Calculated properties

compound & symmetry & method & magnetic moment per atom [μB/atom] \\
\hline
Pt$_{9}$Ag$_{17}$Si & #160 & DFT-r2SCAN & 0.00 \\